Calculated properties

| Compound | Case | Functional | Remark | Harmonic freq. (intensity-weighted avg.) [1/cm] |
|---|---|---|---|---|
| (101) surface of α-cristobalite SiO2 with 4.9 Q³ silanols/nm² | band of the umbrella of CH3 bonded to N (6 modes per cell) at the reacting site after the step Ge-O-H* + Hf(NMe2)4 → Ge-O-Hf(NMe2)3* + HNMe2 (earlier: GeCl4 binds at O-H and loses Cl as HCl, then H2O replaces the grafted group's Cl with OH, releasing HCl (three times)), 1.6 nm² per periodic cell | rev-vdW-DF2 | such values missed their lab check in r2SCAN+rVV10; the product may have lower forms | 1408 |